Simulation summary

Within the mean of r2SCAN and BEEF-vdW, O2 on Pd(111), with oxygen at 3/8 ML, away from the pair (remark: may be unconverged) is found to have a work function before O2 arrives of 6.20 eV.
Within the mean of r2SCAN and BEEF-vdW, O<sub>2</sub> on Os(0001) at an oxygen coverage of 3/4 ML (remark: may be unconverged) is found to have a work function before O2 arrives of 6.20 eV.
the O<sub>2</sub>/Ir(111) system without coadsorbates was studied in BEEF-vdW (Quantum ESPRESSO) (remark: may be unconverged), where its work function before O2 arrives equals 5.64 eV.
Within the mean of r2SCAN and BEEF-vdW, the O<sub>2</sub>/K(110) system without coadsorbates (remark: a saddle wasn't confirmed; may be unconverged) is found to have a work function before O2 arrives of 2.46 eV.
O<sub>2</sub> on monolayer osmium supported on nickel (111) at a strain of +7% and an oxygen coverage of 3/4 monolayer was studied in the mean of r2SCAN and BEEF-vdW (remark: may be unconverged), where its work function before O2 arrives equals 6.26 eV.
Within the mean of r2SCAN and BEEF-vdW, O<sub>2</sub> on the (0001) face of zirconium with 3/8 of a monolayer of O adatoms at sites away from the pair (remark: may be unconverged) is found to have a work function before O2 arrives of 4.13 eV.